DFT results

## non-crystalline In–Ga–Zn oxide with [In]:[Ga]:[Zn] = 1:2:1, O atom (bonded to 1 Ga and 3 Zn; 3.46 Å from the defect) at an O vacancy (charge 0; the missing O was bonded to 2 Ga and 2 Zn; nearest metals Ga at 1.3 Å, Zn at 1.8 Å, Zn at 2.0 Å, Ga at 2.4 Å and Ga at 3.2 Å)
LAK on r²SCAN geometries results
remark: such values missed their lab check; a learned potential made the glass; includes a lasting rearrangement of the glass
¹⁷O QCC (C_Q): 2.39 MHz

## a-Ga-Zn-O (cation ratio Ga:Zn = 5:1), O atom (bonded to 3 Ga; 3.65 Å from the defect) at interstitial H (charge -1; as a hydroxyl; nearest metals Ga at 2.2 Å, Zn at 2.5 Å, Ga at 2.5 Å, Ga at 2.7 Å and Ga at 3.1 Å)
r2SCAN results
remark: such values missed their lab check; a learned potential made the glass; metals trap two of the electrons; includes a lasting rearrangement of the glass
¹⁷O QCC (C_Q): 3.70 MHz
EFG tensor asymmetry: 0.54

## non-crystalline In–Ga–Zn oxide with [In]:[Ga]:[Zn] = 1:3:6, O atom (of a hydroxyl; neighbours Zn at 1.95 Å (which has 3 O), Zn at 2.00 Å (4 O), Zn at 2.22 Å (5 O); H at 0.976 Å; 0.98 Å from the defect) at interstitial H (charge -1; as a hydroxyl; nearest metals Zn at 2.4 Å, Ga at 2.4 Å, Zn at 2.5 Å, Zn at 2.6 Å and Ga at 2.6 Å)
HSE06 on r²SCAN geometries results
remark: such values missed their lab check; a learned potential made the glass; metals trap two of the electrons, and in HSE06 such forms are almost never as stable as charge +1; includes a lasting rearrangement of the glass
¹⁷O QCC (C_Q): -5.82 MHz
EFG tensor asymmetry: 0.22

## amorphous In-Ga-Zn oxide (In:Ga:Zn = 5:1:6), O atom (bonded to 1 In and 3 Zn at 1.93 to 2.20 Å), defect-free, quenched sample 7
r²SCAN with semicore states results
remark: such values missed their lab check; a learned potential made the glass
¹⁷O QCC (C_Q): 2.33 MHz

## amorphous In-Zn oxide (In:Zn = 1:3), O atom (bonded to 3 In and 1 Zn at 2.04 to 2.25 Å), defect-free, quenched sample 6
LAK on r²SCAN geometries results
remark: such values missed their lab check; a learned potential made the glass
¹⁷O QCC (C_Q): 2.16 MHz

## a-In-Ga-O (cation ratio In:Ga = 3:1), O atom (bonded to 4 In; 3.65 Å from the defect) at an O vacancy (charge +2; the missing O was bonded to 4 In; nearest metals In at 2.1 Å, In at 2.2 Å, In at 2.4 Å, In at 2.6 Å and In at 3.5 Å)
r2SCAN results
remark: such values missed their lab check; a learned potential made the glass; the structure isn't a minimum in HSE06; the sign means little, as η is near 1
¹⁷O QCC (C_Q): -1.86 MHz
EFG tensor asymmetry: 0.92

## amorphous In-Ga-Zn oxide (In:Ga:Zn = 2:1:3), O atom (bonded to 1 In, 1 Ga and 1 Zn; 3.01 Å from the defect) at an O vacancy holding one H (charge +1; as H on metal; the missing O was bonded to 1 Ga and 2 Zn; nearest metals Ga at 1.8 Å, Zn at 1.9 Å, Zn at 2.1 Å, Zn at 2.9 Å and Ga at 3.3 Å)
LAK on r²SCAN geometries results
remark: such values missed their lab check; a learned potential made the glass
¹⁷O QCC (C_Q): 2.85 MHz

## non-crystalline In–Ga–Zn oxide with [In]:[Ga]:[Zn] = 1:1:2, O atom (bonded to 1 In, 1 Ga and 1 Zn; 3.07 Å from the defect) at an O vacancy (charge 0; the missing O was bonded to 1 In and 2 Zn; nearest metals Zn at 1.6 Å, Zn at 1.6 Å, In at 2.1 Å, Zn at 2.8 Å and In at 3.0 Å)
LAK on r²SCAN geometries results
remark: such values missed their lab check; a learned potential made the glass
¹⁷O QCC (C_Q): 4.76 MHz

## amorphous Ga-Zn oxide (Ga:Zn = 2:1), O atom (bonded to 2 Ga and 1 Zn; 3.12 Å from the defect) at an O vacancy (charge 0; the missing O was bonded to 2 Ga and 1 Zn; nearest metals Ga at 1.2 Å, Ga at 1.5 Å, Zn at 2.7 Å, Ga at 3.5 Å and Zn at 3.6 Å)
HSE06 on r²SCAN geometries results
remark: such values missed their lab check; a learned potential made the glass; includes a lasting rearrangement of the glass
¹⁷O QCC (C_Q): 7.04 MHz

## a-Ga-Zn-O (cation ratio Ga:Zn = 1:5), O atom (bonded to 2 Ga and 1 Zn; 3.57 Å from the defect) at an O vacancy holding one H (charge +1; as H on metal; the missing O was bonded to 2 Ga and 1 Zn; nearest metals Ga at 1.9 Å, Ga at 2.0 Å, Zn at 2.6 Å, Zn at 3.0 Å and Zn at 3.4 Å)
r2SCAN results
remark: such values missed their lab check; a learned potential made the glass
¹⁷O QCC (C_Q): 5.38 MHz
EFG tensor asymmetry: 0.59

## non-crystalline In–Ga–Zn oxide with [In]:[Ga]:[Zn] = 2:3:1, O atom (bonded to 2 In and 1 Ga at 1.87 to 2.11 Å), defect-free, melt-quenched sample 6
LAK on r²SCAN geometries results
remark: such values missed their lab check; a learned potential made the glass
¹⁷O QCC (C_Q): 3.92 MHz

## non-crystalline In–Ga–Zn oxide with [In]:[Ga]:[Zn] = 3:2:1, O atom (bonded to 4 In; to 3 In without the defect; 3.80 Å from the defect) at interstitial H (charge +1; as a hydroxyl; nearest metals In at 2.6 Å, In at 2.7 Å, In at 2.7 Å, Ga at 2.8 Å and In at 3.0 Å)
HSE06 on r²SCAN geometries results
remark: such values missed their lab check; a learned potential made the glass
¹⁷O QCC (C_Q): 5.52 MHz

## a-InGaZnO4 (cooling rate 3 K/ps), O atom (bonded to 2 Ga and 1 Zn; to 1 In and 2 Ga without the defect; 3.48 Å from the defect) at interstitial H (charge -1; as a hydroxyl; nearest metals Zn at 2.5 Å, In at 2.5 Å, Zn at 2.5 Å, In at 2.6 Å and Zn at 2.6 Å)
HSE06 on r²SCAN geometries results
remark: such values missed their lab check; a learned potential made the glass; it may ionize in a larger cell; metals trap two of the electrons, and in HSE06 such forms are almost never as stable as charge +1; includes a lasting rearrangement of the glass
¹⁷O QCC (C_Q): 5.48 MHz

## a-In-Zn-O (cation ratio In:Zn = 5:1), O atom (bonded to 3 In; 3.37 Å from the defect) at interstitial H (charge +1; as a hydroxyl; nearest metals In at 2.6 Å, In at 2.7 Å, In at 2.8 Å, In at 2.9 Å and In at 3.1 Å)
r2SCAN results
remark: such values missed their lab check; a learned potential made the glass
¹⁷O QCC (C_Q): 4.65 MHz
EFG tensor asymmetry: 0.39

## a-In-Ga-O (cation ratio In:Ga = 1:2), O atom (bonded to 1 In and 2 Ga at 1.81 to 2.10 Å), defect-free, melt-quenched sample 4
LAK on r²SCAN geometries results
remark: such values missed their lab check; a learned potential made the glass
¹⁷O QCC (C_Q): 5.43 MHz

## amorphous In-Zn oxide (In:Zn = 1:5), O atom (bonded to 2 In and 2 Zn at 1.96 to 2.20 Å), defect-free, quenched sample 4
r²SCAN with semicore states results
remark: such values missed their lab check; a learned potential made the glass; the sign means little, as η is near 1
¹⁷O QCC (C_Q): -2.65 MHz

## a-Ga-Zn-O (cation ratio Ga:Zn = 1:2), O atom (bonded to 2 Ga and 1 Zn at 1.88 to 1.94 Å), defect-free, melt-quenched sample 4
LAK on r²SCAN geometries results
remark: such values missed their lab check; a learned potential made the glass
¹⁷O QCC (C_Q): 4.99 MHz

## non-crystalline In–Ga–Zn oxide with [In]:[Ga]:[Zn] = 4:1:1, O atom (bonded to 3 In; 2.81 Å from the defect) at an O vacancy holding one H (charge -1; as H on metal; the missing O was bonded to 3 In; nearest metals In at 2.0 Å, In at 2.1 Å, In at 2.3 Å, In at 3.1 Å and In at 3.3 Å)
r2SCAN results
remark: such values missed their lab check; a learned potential made the glass; metals trap two of the electrons, and in HSE06 such forms are almost never as stable as charge +1; includes a lasting rearrangement of the glass
¹⁷O QCC (C_Q): 4.67 MHz
EFG tensor asymmetry: 0.45

## a-Ga-Zn-O (cation ratio Ga:Zn = 1:1), O atom (bonded to 3 Ga; 3.33 Å from the defect) at interstitial H (charge -1; as a hydroxyl; nearest metals Zn at 2.2 Å, Zn at 2.4 Å, Ga at 2.5 Å, Ga at 3.0 Å and Ga at 3.0 Å)
LAK on r²SCAN geometries results
remark: such values missed their lab check; a learned potential made the glass; metals trap two of the electrons; includes a lasting rearrangement of the glass
¹⁷O QCC (C_Q): 5.10 MHz

## a-In-Ga-O (cation ratio In:Ga = 1:1), O atom (neighbours Ga at 1.82 Å (which has 4 O), Ga at 1.87 Å (5 O), In at 2.19 Å (5 O); 2.65 Å from the defect) at interstitial H (charge -1; as H on metal; nearest metals In at 1.8 Å, Ga at 2.9 Å, Ga at 3.0 Å, Ga at 3.2 Å and Ga at 3.3 Å)
r2SCAN results
remark: such values missed their lab check; a learned potential made the glass; usually not the lowest form at this charge; the sign means little, as η is near 1
¹⁷O QCC (C_Q): 5.64 MHz
EFG tensor asymmetry: 0.99

## amorphous Ga2O3, O atom (bonded to 3 Ga at 1.86 to 1.94 Å), defect-free, melt-quenched sample 8
r²SCAN with semicore states results
remark: such values missed their lab check; a learned potential made the glass
¹⁷O QCC (C_Q): 6.75 MHz

## non-crystalline In–Ga–Zn oxide with [In]:[Ga]:[Zn] = 2:1:1, O atom (bonded to 3 In and 1 Zn; 3.12 Å from the defect) at interstitial H (charge +1; as a hydroxyl; nearest metals Zn at 2.5 Å, In at 2.6 Å, Zn at 2.7 Å, Ga at 2.9 Å and Zn at 2.9 Å)
r2SCAN results
remark: such values missed their lab check; a learned potential made the glass; includes a lasting rearrangement of the glass
¹⁷O QCC (C_Q): 2.68 MHz
EFG tensor asymmetry: 0.45

## non-crystalline In–Ga–Zn oxide with [In]:[Ga]:[Zn] = 1:4:1, O atom (neighbours Ga at 1.92 Å (which has 4 O), Zn at 1.95 Å (4 O), Ga at 2.00 Å (5 O), Ga at 2.01 Å (4 O); 2.87 Å from the defect) at an O vacancy (charge 0; the missing O was bonded to 2 Ga; nearest metals Ga at 1.7 Å, Ga at 1.7 Å, Zn at 2.7 Å, Ga at 2.9 Å and Zn at 3.1 Å)
HSE06 on r²SCAN geometries results
remark: such values missed their lab check; a learned potential made the glass
¹⁷O QCC (C_Q): -2.05 MHz
EFG tensor asymmetry: 0.26

## a-In-Ga-O (cation ratio In:Ga = 2:1), O atom (bonded to 3 In at 2.04 to 2.31 Å), defect-free, melt-quenched sample 3
LAK on r²SCAN geometries results
remark: such values missed their lab check; a learned potential made the glass
¹⁷O QCC (C_Q): 5.12 MHz

## non-crystalline In–Ga–Zn oxide with [In]:[Ga]:[Zn] = 4:2:3, O atom (bonded to 1 In and 3 Ga; 2.80 Å from the defect) at an O vacancy with one H 2.8 Å away (charge -1; as H on metal; the missing O was bonded to 3 In; the metals nearest to the vacant site are In at 1.9 Å, In at 2.0 Å, In at 2.5 Å, In at 3.1 Å and In at 3.2 Å)
LAK on r²SCAN geometries results
remark: such values missed their lab check; a learned potential made the glass; metals trap two of the electrons, and in HSE06 such forms are almost never as stable as charge +1
¹⁷O QCC (C_Q): -3.43 MHz

## a-In-Zn-O (cation ratio In:Zn = 1:2), O atom (bonded to 2 In and 3 Zn; 3.25 Å from the defect) at an O vacancy holding one H (charge +1; as H on metal; the missing O was bonded to 4 Zn; nearest metals Zn at 1.9 Å, Zn at 1.9 Å, Zn at 2.4 Å, Zn at 3.1 Å and Zn at 3.2 Å)
LAK on r²SCAN geometries results
remark: such values missed their lab check; a learned potential made the glass
¹⁷O QCC (C_Q): -2.07 MHz

## non-crystalline In–Ga–Zn oxide with [In]:[Ga]:[Zn] = 3:1:1, O atom (bonded to 1 In and 2 Ga; 2.98 Å from the defect) at an O vacancy (charge 0; the missing O was bonded to 4 In; nearest metals In at 1.8 Å, In at 1.9 Å, In at 2.3 Å, In at 2.8 Å and Zn at 3.8 Å)
HSE06 on r²SCAN geometries results
remark: such values missed their lab check; a learned potential made the glass; the structure isn't a minimum in HSE06; includes a lasting rearrangement of the glass
¹⁷O QCC (C_Q): 5.59 MHz

## amorphous In-Zn oxide (In:Zn = 2:1), O atom (bonded to 4 In; 3.50 Å from the defect) at an O vacancy holding one H (charge -1; as H on metal; the missing O was bonded to 2 In and 1 Zn; nearest metals In at 1.4 Å, In at 2.0 Å, Zn at 3.1 Å, Zn at 3.2 Å and In at 3.7 Å)
LAK on r²SCAN geometries results
remark: such values missed their lab check; a learned potential made the glass; metals trap two of the electrons, and in HSE06 such forms are almost never as stable as charge +1; includes a lasting rearrangement of the glass
¹⁷O QCC (C_Q): 0.73 MHz

## non-crystalline In–Ga–Zn oxide with [In]:[Ga]:[Zn] = 2:1:2, O atom (bonded to 3 In and 1 Zn at 1.96 to 2.50 Å), defect-free, melt-quenched sample 7
LAK on r²SCAN geometries results
remark: such values missed their lab check; a learned potential made the glass; the sign means little, as η is near 1
¹⁷O QCC (C_Q): -1.14 MHz

## a-In-Zn-O (cation ratio In:Zn = 1:1), O atom (bonded to 2 In and 2 Zn at 1.90 to 2.21 Å), defect-free, melt-quenched sample 5
r²SCAN with semicore states results
remark: such values missed their lab check; a learned potential made the glass
¹⁷O QCC (C_Q): -1.29 MHz

## non-crystalline In–Ga–Zn oxide with [In]:[Ga]:[Zn] = 5:1:3, O atom (bonded to 4 In; 3.54 Å from the defect) at an O vacancy holding one H (charge -1; as H on metal; the missing O was bonded to 2 In and 2 Zn; nearest metals In at 1.6 Å, In at 2.0 Å, Zn at 2.1 Å, Zn at 3.2 Å and Zn at 3.5 Å)
r2SCAN results
remark: such values missed their lab check; a learned potential made the glass; metals trap two of the electrons, and in HSE06 such forms are almost never as stable as charge +1; the sign means little, as η is near 1
¹⁷O QCC (C_Q): -2.61 MHz
EFG tensor asymmetry: 0.95